Simulation summary

| Crystal | Symmetry | Functional | Result |
|---|---|---|---|
| orthorhombic NiN$_{2}$H$_{6}$Cl$_{2}$ | Imm2 | r2SCAN+rVV10 | computed energy band gap 2.0 eV |
| tetragonal TaTiH | P4/nmm | r2SCAN meta-GGA | mass per unit volume 10.26 g cm⁻³; E$_{compound}$ − E$_{competing}$ phases 60 meV/atom; E$_{coh}$ per atom 5.21 eV atom⁻¹; DOS at E$_{F}$ 0.83 per eV per atom |